Computed values

Formula	Case	Functional	Remark	Result
Al(CH3)3Cl(ads) → Al(CH3)2Cl(ads) + CH3(ads) on Rh(100)	-	rev-vdW-DF2	this method missed its lab check; further bonds break past the saddle	transition-state energy relative to the adsorbed reactant 0.10 eV
the reaction SiHCl3* → SiHCl2* + Cl* on Si-terminated C54-TiSi2(111) precovered with 4.4 CH3CH(CH3)O per nm²	1.36 nm² cell	r²SCAN+rVV10//rev-vdW-DF2	the same calculation in rev-vdW-DF2 missed its lab check on clean surfaces' barriers; the surface itself rearranges; the layer rearranges into a lower form than its reference; the layer has a lower arrangement that the search missed; counts from the reactant's rearranged layer; the search may have missed a lower arrangement of the layer; the barrier may be too low, as DFT didn't follow the whole path; a lower path may have been missed	transition-state energy relative to the adsorbed reactant 1.86 eV
reaction Ir(CH2CHCHCH2)(Cp)* → Ir(CH2CHCCH2)(Cp)* + H* on Ir(111) precovered with 7.4 O per nm²	1.61 nm² of surface per periodic cell	RPBE//rev-vdW-DF2	the reactant is unbound in this method, so this means little	transition-state energy relative to the adsorbed reactant 0.69 eV
surface reaction CH3OH* → CH3* + OH* on Ru(0001) precovered with 1.3 PhEt/nm²	1.59 nm² cell, PhEt: ethylbenzene	RPBE//rev-vdW-DF2	only an estimate, as no saddle converged	transition-state energy relative to the adsorbed reactant 1.32 eV; Ea of the reverse step, with the products adsorbed apart as the reference 1.79 eV; transition-state energy referenced to the vapour-phase reactant 1.35 eV
the reaction SiI2* → SiI* + I* on Si-terminated TaSi2(10-12) precovered with 15.7 Si per nm²	1.53 nm² cell	RPBE//rev-vdW-DF2	the surface itself rearranges; the layer rearranges into a lower form than its reference; the barrier may be too high, as the path starts above the reactants' lowest state; counts from the reactant's rearranged layer; the top may be too high, as its layer is in a higher form than the reactant's; the layer is metastable	transition-state energy relative to the adsorbed reactant 0.46 eV; Ea of the reverse step, with the products adsorbed apart as the reference 0.70 eV
the reaction Al(CH2CHCH2)(CH3)2* → Al(CH3)2* + CH2CHCH2* on Al-terminated Ni2Al3(10-11)	-	optB88-vdW//rev-vdW-DF2	the same calculation in rev-vdW-DF2 missed its lab check	transition-state energy relative to the adsorbed reactant 0.12 eV; transition-state energy referenced to the vapour-phase reactant -2.16 eV
the reaction SiH* → H* + Si* on Si-terminated Mo3Si(110) precovered with 4.4 Cl per nm²	1.35 nm² cell	RPBE//rev-vdW-DF2	-	transition-state energy relative to the adsorbed reactant 0.50 eV; Ea of the reverse step, with the products adsorbed apart as the reference 0.27 eV
SiH2Cl2* dissociating to SiH2Cl* + Cl* on Co/Si-terminated CoSi(100) at 0.6 iPr-dad/nm²	1.56 nm² cell, iPr-dad: 1,4-diisopropyl-1,4-diazabutadiene	optB88-vdW//rev-vdW-DF2	the same calculation in rev-vdW-DF2 missed its lab check on clean surfaces' barriers; an adsorbed state may be short-lived; the barrier may be far too high, as the path may not begin at the reactant's lowest pose	transition-state energy relative to the adsorbed reactant 0.48 eV
reaction Cu(hfac)(cod)* → Cu(cyclo[CCH2CH2CHCHCH2CH2CH])(hfac)* + H* on Al-terminated θ-CuAl2(001) precovered with 21.9 Cu per nm²	1.83 nm² cell, cod: 1,5-cyclooctadiene, hfac: hexafluoroacetylacetonate	RPBE//rev-vdW-DF2	the surface itself rearranges; the layer rearranges into a lower form than its reference; an adsorbed state may be short-lived; it may split as it lands; counts from the reactant's rearranged layer; the layer is metastable; the reactant is unbound in this method, so this means little	transition-state energy relative to the adsorbed reactant 1.03 eV
reaction Ni(CH2CHCH2)2* → Ni(CH2CHCH2)(CH2CCH2)* + H* on Si-terminated NiSi2(111) precovered with 5.2 CH2CHCH2 per nm²	1.15 nm² of surface per periodic cell	r²SCAN+rVV10//rev-vdW-DF2	the same calculation in rev-vdW-DF2 missed its lab check on clean surfaces' barriers; the surface itself rearranges; it may split as it lands; the layer has a lower arrangement that the search missed; the search may have missed a lower arrangement of the layer	transition-state energy relative to the adsorbed reactant 2.37 eV
reaction cyclo[CH2CH2CH2CHCH2CH2CHCH]* → cod* + H* on Al/Cu-terminated η2-CuAl(001) (axes b < c < a)	cod: 1,5-cyclooctadiene	optB88-vdW//rev-vdW-DF2	the same calculation in rev-vdW-DF2 missed its lab check	transition-state energy relative to the adsorbed reactant 1.55 eV
the reaction Si3H8* → SiH3SiH2* + SiH3* on Si-terminated IrSi(011) (axes b < a < c) precovered with 4.4 PF3 per nm²	1.57 nm² cell	rev-vdW-DF2	this method missed its lab check on clean surfaces' barriers; further bonds break past the saddle	transition-state energy relative to the adsorbed reactant 1.74 eV; transition-state energy referenced to the vapour-phase reactant 1.34 eV
the reaction SiH3F* → SiH3* + F* on Si-terminated HfSi(210) (axes b < c < a)	-	rev-vdW-DF2	this method missed its lab check	transition-state energy relative to the adsorbed reactant 0.53 eV; transition-state energy referenced to the vapour-phase reactant -0.88 eV
splitting of surface-bound BOC(CH3)(CHC(CH3)(O)) into surface-bound acac and one B adatom on the (111) face of Mo	acac: acetylacetonate	rev-vdW-DF2	this method missed its lab check	transition-state energy relative to the adsorbed reactant 0.82 eV
reaction SiH3CH3* → CH3* + SiH3* on Si-terminated CoSi2(111) precovered with 0.7 iPr-dad per nm²	1.49 nm² cell, iPr-dad: 1,4-diisopropyl-1,4-diazabutadiene	RPBE//rev-vdW-DF2	the reactant is unbound in this method, so this means little	transition-state energy relative to the adsorbed reactant 2.21 eV
Al(CH3)2Cp(ads) → Al(CH3)Cp(ads) + CH3(ads) on NiAl(110) with mixed Al/Ni termination	-	r²SCAN+rVV10//rev-vdW-DF2	the same calculation in rev-vdW-DF2 missed its lab check; an adsorbate's ring lies on the surface, and has nearly left its metal	transition-state energy relative to the adsorbed reactant 0.63 eV